Q: What does PBEsol+D3 give for Mg2CdZnSeS3 (Cm) (remark: doubtful: it includes the strain energy of another functional's geometry)?
A: The enthalpy of mixing ΔH_mix from the I4̄2m end members Mg₂CdZnSe₄ and Mg₂CdZnS₄ is 3.444 meV/atom.